DFT results

formula & symmetry & case & theory & remark & E_f(q = 0, E_F = E_VBM) [eV] & E_f(q = -1, E_F = E_VBM) [eV] \\
\hline
monoclinic SnPtCa2O6 & P21/c, #14 & Ca-site Li (Li_Ca), at the chemical potential limit most favorable to the defect & r2SCAN with HSE06 band edges & further charges may be stable & 1.82 & 2.27 \\